SiH4 adsorbed on a free monolayer of MoS2, with one top S in 16 missing, coverage 0.72 per nm², intact; r²SCAN+rVV10; minimum nonbonded Si(ads)···S(surf) distance 3.45 angstrom; largest Si-H bond length change upon adsorption 0.002 angstrom